[r2SCAN+D3(BJ)] Hf2TeSe6 (space group P-31m): directional harmonic mean hole mass ⟨1/mh*⟩⁻¹ = 0.533 mₑ
[LDA] Ag2Sb2SeS5 (space group Cm), under 3 GPa pressure: density of states within about 0.2 eV of the Fermi energy = 0.492 states/eV per atom